Q: What does DFT-r2SCAN give for an In atom (bonded to 4 O; to 6 O without the defect; 2.73 Å from the defect) at an O vacancy (charge +2; the missing O was bonded to 3 In and 1 Zn; nearest metals Zn at 2.5 Å, In at 2.6 Å, In at 2.7 Å, In at 2.7 Å and In at 3.0 Å) in non-crystalline In-Zn oxide of metal composition In:Zn = 5:1 (remark: not checked against measurements; a learned potential made the glass; without the cell's charged background, about 0.2 eV higher per unit of positive charge; with the core hole its sign may differ)?
A: The In 1s BE shift (initial state only) vs. mean In BE of the defect-free film is 0.77 eV and the In 1s binding energy shift in the initial-state approximation, relative to the same atom without the defect is 0.42 eV.